DFT results

1. Rh(111) (clean surface), C atom (in CH3AlCl; bonded to 3 H and Al) of reacted AlMe2Cl (split into CH3AlCl (on Rh) and CH3 (on Rh)), coverage 1.01 per nm²: RPBE ΔSCF on r2SCAN+rVV10 geometries (remark: not checked against measurements; other products may be lower) core-level C 1s binding-energy shift (relative to C bonded to 3 H and Al in gaseous AlMe2Cl, after adding the adsorbate-free surface's work function) -1.73 eV
2. monoclinic zirconia, S replacing O, charge 0, on the O site with 3 Zr at 2.05 to 2.16 Å: r²SCAN (remark: such values missed their lab check) initial-state O 1s binding-energy shift from the perfect crystal (one atom 2.7 Å from the defect's centre, the lower in value of 2 sorts there) -0.15 eV, initial-state O 1s binding-energy shift from the perfect crystal (one atom 2.7 Å from the defect's centre, the higher in value of 2 sorts there) -0.04 eV, initial-state O 1s binding-energy shift from the perfect crystal (one atom 2.8 Å from the defect's centre, the lower in value of 2 sorts there) -0.15 eV, initial-state O 1s binding-energy shift from the perfect crystal (one atom 2.8 Å from the defect's centre, the higher in value of 2 sorts there) -0.05 eV, initial-state O 1s binding-energy shift from the perfect crystal (one atom 2.9 Å from the defect's centre) 0.03 eV, initial-state O 1s binding-energy shift from the perfect crystal (mean over 2 atoms 3.0 Å from the defect's centre, the lower in value of 2 sorts there) -0.09 eV
3. CCHCHCCHC* → CCHCHC* + CHC* on Ni(111): rev-vdW-DF2 (remark: this method missed its lab check; the barrier may be too low, as DFT didn't follow the whole path) activation barrier from the adsorbed reactant 1.12 eV
4. Mo(CO)6(ads) on Si-terminated t-MoSi2(112) (Mo precoverage = 19.4 nm⁻²), 1.65 nm² cell: rev-vdW-DF2 (remark: an adsorbed state may be short-lived) shortest bond from adsorbate Mo to surface Mo 2.83 Å, shortest bond from adsorbate C to surface Mo 2.03 Å, shortest bond from adsorbate O to surface Mo 2.03 Å, longest Mo-C bond length within the adsorbate 2.41 Å, longest C-O bond length within the adsorbate 1.40 Å
5. the gas-phase reaction Se(iPr)2 → SeH(iPr) + propene: ωB97M-V//PBE0-D3(BJ) (remark: not checked against measurements) reaction enthalpy at 298 K 87.6 kJ/mol, Gibbs energy of reaction at 298 K and 1 bar 31 kJ/mol, Gibbs energy of reaction at 500 K and 1 bar -9 kJ/mol, Gibbs energy of reaction at 700 K and 1 bar -49 kJ/mol
6. gas-phase reaction TaCl4(NEtMe) → TaHCl4 + MeN=CHMe: transition-state theory on CCSD(T)//PBE0-D3(BJ) (remark: not checked against measurements; the saddle lies below the separated products) log10 of the high-pressure rate constant in s⁻¹ (200 °C) -5.1, log10 of the high-pressure rate constant in s⁻¹ (300 °C) -2.0, log10 of the high-pressure rate constant in s⁻¹ (400 °C) 0.3
7. bare NiSi(010), in the setting Pnma, whose b is the shortest axis, C atom (bonded to H and 2 C, and to Ni of the surface) of intact adsorbed acetylacetone (enol), coverage 0.89 per nm²: RPBE ΔSCF on r2SCAN+rVV10 geometries (remark: its lab check passed, but had no case like this; the thin slab distorts; the surface is metastable, as it has a lower form) core-level C 1s binding energy (from the Fermi level, calibrated to one measured line) 284.69 eV
8. gaseous GaMe2(OMe), name: methoxodimethylgallium: CCSD(T)//ωB97X-D3(BJ) (remark: not checked against measurements) vertical ionization energy 9.89 eV, adiabatic ionization energy 9.03 eV
9. the aqueous equilibrium [Hf(C4H3O6)(OH)(H2O)4] ⇌ [Hf(C4H3O6)(OH)2(H2O)]⁻ + 2 H2O + H⁺, ligand, in any protonation state: L-tartrate: PBE0-D3(BJ)/SMD//B3LYP-D4 with 12 explicit outer waters (remark: the same calculation in ωB97M-V/SMD missed its lab check; the method's mean absolute error on like measurements is 2.2 log units) pKa at 25 °C -0.8
10. fluorinated silicate glass (SiOF) containing 7 at.% F (Si36F8O68 cell), reaction Si-F + HF → Si-F + HF of one molecule with one Si-F bond, at one 1.59 Å bond picked as typical, with the attacked Si bonded to 1 F and 3 O, and the leaving F to 1 Si: PBE0-D3(BJ) on r2SCAN+rVV10 geometries (remark: the glass is a bond-switching model) calculated gap of the cell at Γ (before the molecule comes) 8.47 eV, calculated gap of the cell at Γ (with the molecule beside it, before it reacts) 8.45 eV, calculated gap of the cell at Γ (at the transition state) 8.42 eV, calculated gap of the cell at Γ (in the product) 8.47 eV
11. *SiHCl3 → *SiCl3 + *H on Mo5Si3(110) (Si-terminated): rev-vdW-DF2 (remark: not checked against measurements) reaction energy (each species adsorbed separately) -1.29 eV
12. Mo(110), with half a layer of O in threefold hollows (2×1), C atom (bonded to F and 2 C; one of 2 alike) of intact adsorbed hexafluorobutadiene, coverage 0.89 per nm²: RPBE ΔSCF on r2SCAN+rVV10 geometries (remark: not checked against measurements; a bond of the surface opens) core-level C 1s binding-energy shift (relative to C bonded to 2 C and F in gaseous C4F6, after adding the adsorbate-free surface's work function) -2.81 eV
13. reactant complex of the gas-phase reaction Ru(chd)(CO)2 + B(OH)(OSiH3)2 → RuH(OB(OSiH3)2)(chd)(CO)2, singlet; second reactant: a molecular model of boron's hydroxyl; surface modeled: silica; chd: 1,3-cyclohexadiene: ωB97X-D3(BJ) entropy at 298 K and 1 bar relative to the separated reactants -193.1 J/(mol K), total Hirshfeld charge on the first reactant's atoms -0.02 e
14. wurtzite GaN [P63mc], interstitial F next to interstitial H, charge +1, spin 1/2, about C1 symmetry, nucleus: Ga with 4 N at 1.93 to 1.96 Å, 4.32 Å from the atom with the most spin: HSE06 (remark: a lower, rearranged state exists; the isotropic part lacks core polarization) principal ⁶⁹Ga hyperfine value (smallest in size) 11.9 MHz, principal ⁶⁹Ga hyperfine value (middle in size) 12.1 MHz, principal ⁶⁹Ga hyperfine value (largest in size) 26.0 MHz
15. cristobalite-like germanium diselenide [I-42d, no. 122], Cr replacing Ge: HSE06 (remark: this method missed its lab check on levels) zero phonon line (electron capture at charge 0) 1.54 eV, relaxation energy (electron capture at charge 0) 0.43 eV, mean phonon energy (electron capture at charge 0) 22 meV, lower bound on the Huang Rhys factor (electron capture at charge 0) 19.9, classical barrier to nonradiative capture (electron capture at charge 0) 0.71 eV, emission peak if radiative (electron capture at charge 0) 1.11 eV
16. saddle point for Si migration into the Ta(110) surface, 1.6 Si atoms/nm², between its most stable site on the surface and that 2.15 to 4.3 Å deep: rev-vdW-DF2 (remark: the saddle leads to a state with a displaced host atom) height of Si above the clean surface's top atoms -2.54 Å, distance from Si to the nearest Ta 2.28 Å, Bader charge of Si -0.87 e
17. N-doped amorphous In-Zn-O (one N_O, In:Zn = 2:1), at an O site originally bonded to Zn at 1.96 Å, Zn at 2.04 Å, In at 2.13 Å, In at 2.20 Å: HSE06 (relaxed in HSE06) (remark: a learned potential made the glass; not checked against measurements, and a related check on crystals missed; one site in one model) reaction energy of filling the O vacancy (negative if favourable) (from ½N2, charge 0 when empty and -1 when filled, Fermi level at the conduction band minimum) 0.92 eV
18. gaseous LaMe2(OH)⁻, doublet, anion of: hydroxodimethyllanthanum: ωB97X-D3(BJ) zero-point energy 2.079 eV
19. SiGe (F-43m) with N on 0.926% of the Si sites (2.2×10²⁰ cm⁻³), ordered alloy, periodic array of neutral dopants, at the undoped r2SCAN lattice, no spin-orbit coupling: r²SCAN (remark: not checked against measurements) shift on doping of the lowest level into which the conduction band edge splits (minority spin) -0.002 eV, spectral weight of the lowest level into which the conduction band edge splits (minority spin) 49 %, shift on doping of the second-lowest level into which the conduction band edge splits (minority spin) 0.046 eV, spectral weight of the second-lowest level into which the conduction band edge splits (minority spin) 44 %
20. detachment of CH2CHCHCH2 from surface-bound Ru(CH2CHCHCH2), with both CH2CHCHCH2 and Ru staying adsorbed, on Ru(10-11): harmonic transition-state theory on optB88-vdW//rev-vdW-DF2 (remark: the same calculation in rev-vdW-DF2 missed its lab check on barriers) log10 of the forward rate constant in s⁻¹ (200 °C) 8.9, log10 of the forward rate constant in s⁻¹ (300 °C) 9.5, log10 of the forward rate constant in s⁻¹ (400 °C) 9.9, log10 of the backward rate constant in s⁻¹ (300 °C, per site at unit coverages) 9.0
21. wurtzite AlN with Mg on 8.33% of the cation sites and V on 4.17% of the cation sites, stress-free, one quasi-random Al42Mg4V2N48 cell: r2SCAN+rVV10 mean Bader charge of Al 2.50 e, mean Bader charge of Mg 1.69 e, mean Bader charge of V 2.01 e, mean Bader charge of N -2.41 e
22. gas-phase reaction SnH3(OSiMe3) → SnH2 + SiMe3(OH): CCSD(T)//PBE0-D3(BJ) (remark: not checked against measurements) reaction enthalpy at 298 K 107.2 kJ/mol
23. amorphous In-Ga mixed oxide with a molar In-to-Ga ratio of 1:1, Ga atom (neighbours O at 1.82, 1.84, 1.86 and 2.20 Å; nearest metal Ga at 2.89 Å; 2.19 Å from the defect) at an O vacancy (charge +1; the missing O was bonded to 3 Ga; nearest metals Ga at 1.9 Å, Ga at 2.2 Å, Ga at 2.2 Å, Ga at 3.3 Å and In at 3.3 Å): HSE06 on r2SCAN geometries (remark: a learned potential made the glass; it may ionize in a larger cell; this form is never the stable one in HSE06) net s spin on the atom (in its PAW sphere) 0.010 electrons, net p spin on the atom (in its PAW sphere) 0.012 electrons, net d spin on the atom (in its PAW sphere) 0.004 electrons
24. Si(111), H-capped at every top Si atom, with I in place of 5.2 H per nm², 1.15 nm² cell: HSE06//r2SCAN+rVV10 (remark: r2SCAN+rVV10 missed its lab check on level shifts) highest occupied level of the slab (relative to vacuum) -5.42 eV, lowest unoccupied level of the slab (relative to vacuum) -3.91 eV
25. amorphous In-Ga-Zn oxide (In:Ga:Zn = 1:3:2), O atom (bonded to 1 In and 2 Ga; 3.41 Å from the defect) at an O vacancy (charge 0; the missing O was bonded to 2 In, 1 Ga and 1 Zn; nearest metals In at 1.4 Å, Ga at 1.6 Å, In at 2.5 Å, Zn at 2.6 Å and Ga at 3.7 Å): LAK on r2SCAN geometries (remark: such values missed their lab check; a learned potential made the glass) quadrupole coupling C_Q of ¹⁷O 4.64 MHz
26. CH3N(C)CH2CH2N(C)CH3 adsorbed on the Al/Co-terminated CoAl(110) surface: RPBE//rev-vdW-DF2 (remark: the same calculation in rev-vdW-DF2 missed its lab check) formation energy (against CH4(g), NH3(g) and H2(g)) 7.73 eV
27. isolated Ru adatom on Cu(100) with 25% Cr in the top layer: PBEsol (remark: a lower site may have been missed; functionals disagree on its spin; the added element's arrangement is assumed) distance to the nearest Cu atom (at the easiest hop's saddle) 2.30 Å, height above the clean surface's outermost atom (at the easiest hop's saddle) 1.45 Å, Bader charge (at the easiest hop's saddle) -0.31 e, magnitude of its Hirshfeld spin moment (at the easiest hop's saddle) 1.44 μB
28. hydroxylated (001) face of monoclinic-phase HfO2 bearing 7.6 bridging OH groups per square nanometer, O atom (in ClMoO2; bonded to Mo, and to Hf of the surface) of the adsorbed product of the step O-H* + MoO2Cl2 → O-MoO2Cl* + HCl, coverage 0.95 per nm²: HSE06 ΔSCF on r2SCAN+rVV10 geometries (remark: not checked against measurements; the product may have lower forms) core-level O 1s binding-energy shift (relative to O bonded to Mo in gaseous MoO2Cl2) -2.32 eV
29. surface step SiH4* + Br* ⟶ SiH3* + HBr* on Mo3Si(110) terminated by Si: rev-vdW-DF2 Si-H distance in the transition state (breaking bond) 2.14 Å, H-Br distance in the transition state (forming bond) 1.60 Å, magnitude of the transition state's imaginary frequency (rigid slab) 104 cm-1, net Bader charge on the adsorbate in the transition state -0.47 e, zero-point correction to the forward barrier -0.10 eV
30. reaction Ti(Cp)* → Ti(cyclo[CCHCHCHCH])* + H* on N/Ti-terminated TiN(100): rev-vdW-DF2 (remark: this method puts whole depositions too far uphill) reaction energy (each species adsorbed separately) 0.96 eV
31. NHN adsorbed on Ir(211): rev-vdW-DF2 (remark: this method missed its lab check) formation energy (against NH3(g) and H2(g)) 0.88 eV
32. [Al(C2H3O2)(H2O)5]2+ (solvent: water), octahedral, singlet, ligand bound by 1 carboxyl O; ligand, in any protonation state: acetate: ωB97M-V/SMD//B3LYP-D4 with 12 explicit outer waters total intrinsic atomic orbital charge on the outer waters 0.75 e